DFT results

## Hf2MoNbN4 [P-6m2]
GGA-PBEsol results
density of states within about 0.2 eV of the Fermi level: 0.416 states/eV per atom

## Li6S2HBr [C2]
GGA-PBEsol results
formation energy: -1.10 eV per atom

## Zr2NbWC4 [C2/m]
PET-OMat-S (machine-learned potential) results
bulk modulus: 264 GPa

## Si4GeSn3 [Cm], uniaxial strain ε = -2% along [100]
vdW-DF-cx results
computed band gap: 0.00 eV

## InGaSeTe [Fmmm]
GGA-PBEsol results
volume: 26.6 Å³ per atom

## SnReTe4 [P-6m2]
rev-vdW-DF2 results
formation energy: 0.14 eV per atom

## CoCuAl [P3m1]
GGA-PBEsol results
longitudinal speed of sound in a polycrystal: 5.763 km/s
transverse speed of sound in a polycrystal: 2.932 km/s
elastic Debye temperature: 428.0 K

## NaNbNCl [P-6m2]
r²SCAN results
remark: doubtful: the k-mesh, or the interpolation on it, may be too coarse
density of states within about 0.2 eV of the Fermi level: 0.475 states/eV per atom

## RuFe3Sn4 [R3]
PET-OMat-S (machine-learned potential) results
volume: 17.2 Å³ per atom

## VTaNbC3 [P-3m1], ordering with P-3m1 symmetry, 0% of pairs unlike
vdW-DF-cx results
remark: doubtful: it includes the strain energy of another functional's geometry
energy relative to the P3m1 order: 8.063 meV/atom

## SnReS4 [Imma]
GGA-PBEsol results
net magnetic moment: 0.00 μB per atom

## HfTe2 [P-3m1]
optB88-vdW results
bulk modulus: 26 GPa

## Hf3NbO8 [P4/mmm]
r²SCAN results
volume: 10.7 Å³ per atom

## Al2TaNbO8 [Cm], ε_biax = +2% in the (010) plane, all other strains zero
GGA-PBE results
remark: doubtful
hole mass (harmonic mean over directions): 3.211 m_e

## Mg2Cd2Se3Te [P3m1]
GGA-PBEsol results
mean electron effective mass: 0.11 electron masses

## GeSb2SeTe3, nanosheet, biaxial in-plane strain ε = -1.2%
GGA-PBEsol results
mean distance to the nearest neighbour: 2.902 Å
height between the outermost atoms: 10.76 Å
shortest distance from Se to its first shell of neighbours: 2.973 Å
longest distance from Se to its first shell of neighbours: 2.977 Å